Task: estimate the r²SCAN result for ordered W0.5Mo0.5 (P4/nmm).
Answer: absorption of a small sphere in water (400 to 700 nm) 9.4 μm²/μm³ and absorption of a small sphere in water (700 to 1350 nm) 5.1 μm²/μm³

Q: What does r²SCAN give for Ag3Zn intermetallic (I4/mmm)?
A: The unscreened plasma energy of free electrons is 9.20 eV, the least unscreened plasma energy over polarisations is 9.11 eV, the plasmonic quality −ε1/ε2 at 633 nm is 9.2, the sunlight absorbed by an opaque piece is 11 %, the daylight through a 10 nm film is 57 % and the width of hyperbolic range is 0.00 eV.

Task: estimate the r²SCAN result for Ba3Ni4Ga2 intermetallic (C2/m).
Answer: nearest neighbours (Ni–Ni) 2.41 Å, nearest neighbours (Ni–Ga) 2.42 Å and nearest neighbours (Ba–Ni) 3.09 Å

Q: What does r²SCAN give for ZrIrZn2 (Pmmn)?
A: The plasma frequency is 4.29 eV, the rms Fermi velocity is 5.54 ×10⁵ m/s, the resistivity times mean free path is 15.3 ×10⁻¹⁶ Ω m², the lowest plasma frequency is 3.90 eV, the highest plasma frequency is 4.70 eV and the resistivity times mean free path along best axis is 14.8 ×10⁻¹⁶ Ω m².

Q: What does r²SCAN+rVV10 give for C9H14Br4 (P-1)?
A: The mean electron effective mass is 4.20 electron masses.

Q: What does r²SCAN give for potassium thallium zinc fluoride (K2Tl2ZnF6) (C2/m)?
A: The nearest neighbours (Zn–F) is 2.02 Å, the nearest neighbours (Tl–F) is 2.59 Å and the nearest neighbours (K–F) is 2.60 Å.

Q: What does r²SCAN give for Sc4TiRh5 intermetallic (P4/mmm)?
A: The resistivity times mean free path along worst axis is 16.1 ×10⁻¹⁶ Ω m².

Task: estimate the r²SCAN result for thallium uranium ruthenium oxide (Tl2URu3O12) (P1).
Answer: nearest neighbours (Ru–O) 1.85 Å, nearest neighbours (U–O) 2.03 Å and nearest neighbours (Tl–O) 2.48 Å

Q: What does r²SCAN+rVV10 give for barium lanthanum sulfide (Ba2La3S6) (C2/m)?
A: The permittivity at 633 nm (ε1) is 4.4 and the permittivity at 633 nm (ε2) is 0.92.

Task: estimate the r²SCAN result for rubidium iridium fluoride (Rb4IrF10) (I4/m).
Answer: magnetisation 0.041 T and spin polarisation at Fermi level -100 %

Task: estimate the r²SCAN result for HfMnAl5 intermetallic (P4/mmm).
Answer: electrons per atom (filled shells, Hf 5d) 3.4, band centre from the Fermi level (filled shells, Hf 5d) -2.79 eV, electrons per atom (filled shells, Mn 3d) 6.1, band centre from the Fermi level (filled shells, Mn 3d) -1.97 eV, electrons per atom (filled shells, Al 3p) 2.1 and band centre from the Fermi level (filled shells, Al 3p) -3.68 eV

Q: What does HSE give for silver iron bromide (Ag3Fe2Br8) (C2/m)?
A: The sizes of the largest moments within atomic spheres (Fe) is 3.94 μB and the sizes of the largest moments within atomic spheres (Br) is 0.13 μB.